Task: estimate the HISS result for an intact Al-O bond near the interface of amorphous Al2O3 on single-layer MoS2 (2.1 Å into the amorphous Al2O3 from interface 1, total charge 0, reaction: Al-O + H2 → Al-H + H-O) (remark: one path at one site in one model; may include a change elsewhere in the stack; the end differs between HSE06 and r2SCAN; not checked against measurements).
Answer: energy of the final state relative to the neutral site alone and H2 in the gas 1.16 eV

Q: What does HISS give for a regular Hf–O bond near the a-HfO2/a-SiO2 interface (model 2) (0.9 Å into the amorphous HfO2 from interface 1, total charge 0, reaction: among the atoms of Hf-O + H2, a step that breaks Hf-O and H-H and forms Hf-O, Hf-H, Hf-O and O-H) (remark: one path at one site in one model; may include a change elsewhere in the stack; the end differs between HSE06 and r2SCAN; not checked against measurements)?
A: The energy of the final state relative to the neutral site alone and H2 in the gas is 1.24 eV.